{"compound": "ordered In0.2Al0.8P", "space_group": "I-4", "system": "(100) surface plane, 13.1 Å thin film", "method": "rMS-RPBEl", "ionization energy [eV]": 5.09}
{"compound": "RhPdCuAl", "space_group": "F-43m", "system": "neutral Rh vacancy, 32-atom cell", "method": "hybrid DFT (HSE06)", "density of states within about 0.4 eV of the Fermi level [states/eV per atom]": 0.190}
{"compound": "Y2AgZn4Al3", "space_group": "C222", "system": "Co substituting for Zn (site 2 of 3), 1-in-12 replacement", "method": "r²SCAN+rVV10", "density of states within about 0.4 eV of the Fermi level [states/eV per atom]": 0.448}
{"compound": "Co2Ni3Cu2", "space_group": "I4mm", "system": "(100) surface, 3.7 Å film", "method": "DFT-PBEsol", "mean distance to the nearest neighbour [Å]": 2.335, "distance between the film's outermost nuclei [Å]": 2.430, "shortest distance between two atoms [Å]": 2.121}
{"compound": "CmAs", "space_group": "Fm-3m", "system": "(001) surface plane, 14.5 Å thin film", "method": "optB86b-vdW+SOC", "work function [eV]": 4.02}
{"compound": "ordered Cd0.875Zn0.125S0.25Se0.75", "space_group": "Pm", "method": "hybrid DFT (HSE06)", "calculated widest gap near the Fermi level [eV]": 1.628, "calculated gap between filled and empty levels [eV]": 1.628}
{"compound": "Ga4NP2Sb", "space_group": "Pmm2", "system": "neutral Ga-site vacancy (next to 2 N), 32-atom host supercell", "method": "r²SCAN+SOC", "density of states within about 0.4 eV of the Fermi level [states/eV per atom]": 0.115}
{"compound": "Au5CuBi", "space_group": "P4/mmm", "system": "Ni substituting for Cu, 1-in-4 replacement", "method": "DFT-PBEsol", "density of states within about 0.4 eV of the Fermi level [states/eV per atom]": 0.420}
{"compound": "ScIr2In", "space_group": "P4/mmm", "system": "Pd substituting for Ir, 1-in-16 replacement", "method": "hybrid DFT (HSE06)", "density of states within about 0.4 eV of the Fermi level [states/eV per atom]": 0.202}
{"compound": "La12Y3In", "space_group": "P4/mmm", "method": "r²SCAN+D3(BJ)", "density of states within about 0.4 eV of the Fermi level [states/eV per atom]": 1.350}
{"compound": "La2Al2Se", "space_group": "R-3m", "method": "r²SCAN+D4", "density of states within about 0.2 eV of the Fermi level [states/eV per atom]": 0.418}
{"compound": "TaWMoN3", "space_group": "P3", "system": "Sb substituting for Mo, 1-in-6 replacement", "method": "hybrid DFT (HSE06)", "density of states within about 0.4 eV of the Fermi level [states/eV per atom]": 0.437}
{"compound": "FeGaGe", "space_group": "Fddd", "system": "(010) surface plane, 4.3 Å thin film", "method": "PBEsol+DMFT", "largest lasting moment of a d shell in the paramagnet [μB]": 1.753, "largest instantaneous moment of a d shell [μB]": 2.287, "mass enhancement of the quasiparticles": 3.798}
{"compound": "TaMoFe4", "space_group": "F-43m", "method": "DFT-PBEsol", "lattice constant a [Å]": 6.624}
{"compound": "ordered Ba0.25Sr0.75O2", "space_group": "Immm", "method": "DFT-PBEsol", "static dielectric constant": 17.0}
{"compound": "TiAl7O12", "space_group": "P1", "method": "DFT (r2SCAN)", "mean distance from Ti to its 6 nearest neighbours [Å]": 2.054}
{"compound": "ordered Ge0.5Si0.5NbSb", "space_group": "P-4m2", "method": "hybrid DFT (HSE06)", "density of states within about 0.4 eV of the Fermi level [states/eV per atom]": 0.172}
{"compound": "Rh2NiZn4", "space_group": "I4/mmm", "system": "Al substituting for Zn, 1 in 16", "method": "DFT (r2SCAN)", "lattice constant a [Å]": 5.743, "lattice constant c [Å]": 5.999, "mean distance from the doped site to its 6 nearest neighbours [Å]": 2.496, "change in volume per atom [%]": -0.004}
{"compound": "TiCoAl", "space_group": "Cmcm", "system": "(010) surface, 10.4 Å film", "method": "hybrid DFT (HSE06)", "density of states within about 0.2 eV of the Fermi level [states/eV per atom]": 0.429}
{"compound": "ordered Ta2W0.5Mo2.5", "space_group": "P4/mmm", "system": "neutral Ta-site vacancy (site 2 of 2), 40-atom supercell, elemental reference states", "method": "DFT-PBEsol", "formation energy [eV]": 5.03}
{"compound": "Cd2MnSbO6", "space_group": "C2/m", "system": "Hg substituting for Cd, 1-in-8 replacement", "method": "AM05", "remark": "not the ground state; doubtful: it includes the strain energy of another functional's geometry", "substitution energy [eV]": 1.38}
{"compound": "Rb3RhH6", "space_group": "Fm-3m", "system": "Ba substituting for Rb (6-fold site), 1-in-12 replacement", "method": "DFT-PBEsol", "remark": "doubtful", "substitution energy [eV]": 0.89}
{"compound": "HfV6Sn6", "space_group": "P6/mmm", "system": "(10-11) surface, 12.4 Å film", "method": "optB88-vdW", "density of states within about 0.2 eV of the Fermi level [states/eV per atom]": 0.710}
{"compound": "Y3Sc3In2N8", "space_group": "Pm", "system": "neutral Sc self-interstitial, 32-atom supercell, elemental reference states", "method": "DFT (r2SCAN)", "remark": "doubtful", "formation energy [eV]": 5.08}
{"compound": "BaMgCu", "space_group": "P4/nmm", "method": "hybrid DFT (HSE06)", "remark": "doubtful: it includes the strain energy of another functional's geometry", "formation energy [eV per atom]": -0.04}
{"compound": "TaIrSi", "space_group": "P21/m", "system": "Bi substituting for Si (next to 5 Ir and 4 Ta), 1-in-12 replacement", "method": "OFR2", "remark": "doubtful: it includes the strain energy of another functional's geometry", "substitution energy [eV]": 4.44}
{"compound": "BaNi3", "space_group": "P63/mmc", "method": "DFT (r2SCAN)", "volume [Å³ per atom]": 19.2}
{"compound": "Ba2Se3", "space_group": "P-1", "system": "(010) surface plane, 19.6 Å thin film", "method": "PBEsol+D3(BJ)", "remark": "doubtful: it includes the strain energy of another functional's geometry", "surface energy [J/m²]": 0.74}
{"compound": "Sc3ZnAl3Ge2", "space_group": "P-62m", "system": "(10-10) surface plane, 5.9 Å thin film", "method": "HISS", "remark": "doubtful", "work function [eV]": 3.22}
{"compound": "ThFe2Si2", "space_group": "I4/mmm", "system": "neutral Fe self-interstitial, 25-atom supercell, elemental reference states", "method": "DFT (r2SCAN)", "formation energy [eV]": 2.85}
{"compound": "TiPtSe3Te", "space_group": "P3m1", "system": "Sb substituting for Pt, 1-in-4 replacement", "method": "optB88-vdW", "density of states within about 0.4 eV of the Fermi level [states/eV per atom]": 0.533}
{"compound": "Sr2ZnO3", "space_group": "C2/c", "system": "(001) surface plane, 11.8 Å thin film", "method": "HSE12s", "calculated band gap [eV]": 3.73}